DFT results

Within r2SCAN+rVV10, a parallel-plate capacitor of wurtzite-type Al0.86B0.14N(0001) with both Ta(111) plates grounded (8 cation planes thick, ordered alloy with zigzag chains of the rarer cation, bcc Ta strained to fit the film, single domain, at the interface that the polarization points away from) (remark: not checked against measurements; an electrode reconstructed; an interface reacted) is found to have an areal density of contacts from the film's N to the electrode's Ta of 19.7 per nm², a shortest length of contacts from the film's N to the electrode's Ta of 2.05 Å, a mean length of contacts from the film's N to the electrode's Ta of 2.32 Å, an areal density of contacts from the film's B to the electrode's Ta of 1.8 per nm², a shortest length of contacts from the film's B to the electrode's Ta of 2.53 Å and a mean length of contacts from the film's B to the electrode's Ta of 2.53 Å.